Simulation summary

With r2SCAN+rVV10 on rescaled r2SCAN geometries, we obtain for a helium interstitial defect in Rh [Fm3̄m] (helium pressure of 1 bar, provided no compound is formed) (remark: not checked against measurements) a log₁₀ solubility of He (He/host atomic ratio) at 100 °C of -75.6, a log₁₀ solubility of He (He/host atomic ratio) at 400 °C of -44.3 and a log₁₀ solubility of He (He/host atomic ratio) at 800 °C of -29.7.
Calculations on vacancy-trapped helium in Mo [Im3̄m] (p(He) = 1 bar, vacancies in thermal equilibrium, compound formation neglected) with r2SCAN+rVV10 on rescaled r2SCAN geometries (remark: not checked against measurements) yield a log₁₀ solubility of He (He/host atomic ratio) at 100 °C of -72.6, a log₁₀ solubility of He (He/host atomic ratio) at 400 °C of -42.9 and a log₁₀ solubility of He (He/host atomic ratio) at 800 °C of -29.1.
With r2SCAN meta-GGA, we obtain for a helium interstitial defect in NiSi [Pnma] (helium pressure of 1 bar, provided no compound is formed) (remark: not checked against measurements) a log₁₀ solubility of He (He/host atomic ratio) at 100 °C of -61.3, a log₁₀ solubility of He (He/host atomic ratio) at 400 °C of -37.1 and a log₁₀ solubility of He (He/host atomic ratio) at 800 °C of -25.8.